Q: What does hybrid DFT (HSE06) give for diffusion of hafnium-site scandium via hafnium vacancies in HfO2 (monoclinic, q=-5) (remark: The guest and the vacancy have formal charges of one sign, so they may repel, and be kept together only by the definition; this method missed its lab check)?
A: The E_m along [0 0 1] is 2.42 eV.

Q: What does r²SCAN with HSE06 band edges give for a molybdenum-site vacancy in MoCaSr2O6 (P21/c, #14)?
A: The zero-phonon line (ZPL) for electron capture at q = +1 is 1.97 eV, the relaxation energy for electron capture in charge state +1 is 1.00 eV, the average phonon energy for electron capture in charge state +1 is 54 meV, the classical nonradiative multiphonon (NMP) barrier for electron capture in charge state +1 is 0.24 eV, the luminescence peak if a centre of charge +1 captures an electron radiatively is 0.97 eV and the emission linewidth at 300 K for electron capture by the +1 charge state is 0.62 eV.

Q: What does r²SCAN+rVV10 give for Sr5As3H (10-11) (P63/mcm, #193) (terminated by half a plane of Sr2H, with As beneath)?
A: The surface energy is 0.82 J/m2.

Task: estimate the r²SCAN with HSE06 band edges result for an aluminum-on-calcium antisite in Al2Ca2O5 (Fmmm, #69) (optimal growth conditions for forming the defect) (remark: further charges may be stable).
Answer: charge-state +1 formation energy (E_F at the VB maximum) -1.69 eV, charge-state -1 formation energy (E_F at the VB maximum) 7.13 eV and charge-state -2 formation energy (E_F at the VB maximum) 12.25 eV